First-principles data

Within r²SCAN+rVV10, a (001) slab of IrGe (space group Pnma) (6.3-Å-thick slab) (remark: doubtful: it includes the strain energy of another functional's geometry) is found to have an E_surf of 1.9 J/m^2. Within r²SCAN, a (010) slab of HfTiC (space group Cmmm) (11.5-Å-thick slab) is found to have an E_surf of 2.7 J/m^2. Within PET-OMat-S (machine-learned potential), a (100) slab of PtCu2 (space group I4/mmm) (6.9-Å-thick slab) is found to have an E_surf of 1.8 J/m^2. A (11-20) slab of ferroelectric LiNbO3 (space group R3c) (5.1-Å-thick slab) was studied in PET-OMAD-S (machine-learned potential), where its E_surf equals 1.0 J/m^2. A (0001) slab of D019 MgCd3 (space group P63/mmc) (10.1-Å-thick slab) was studied in GGA-PBE, where its E_surf equals 0.3 J/m^2. Experiment gives Al (Fm-3m) a mean surface energy of 0.98 J/m². A (001) slab of face-centered cubic Al (4.0-Å-thick slab) was studied in r²SCAN+D4, where its E_surf equals 1.3 J/m^2. Within GGA-PBEsol, a (110) slab of Mg2SSe (space group P4/mmm) (10.6-Å-thick slab) is found to have an E_surf of 0.4 J/m^2. The (11-20) surface of CaZn2AsSb (space group P3m1) (8.5 Å film) was studied in GGA-PBEsol, where its E_surf equals 0.6 J/m^2. Within GGA-PBE, a (100) slab of PbCd4Se5 (space group Imm2) (4.4-Å-thick slab) is found to have an E_surf of 0.2 J/m^2. The (001) surface of Sc2InN3 (space group Immm) (4.8 Å film) was studied in DFT-LDA (remark: doubtful: it includes the strain energy of another functional's geometry), where its E_surf equals 3.3 J/m^2. Within PET-OMAD-S (machine-learned potential), a (10-10) slab of MgIn5 (space group P-62m) (15.1-Å-thick slab) is found to have an E_surf of 0.5 J/m^2. A (100) slab of Co2ZrSi2 (space group I4/mmm) (5.6-Å-thick slab) was studied in PET-OMAD-S (machine-learned potential), where its E_surf equals 2.7 J/m^2.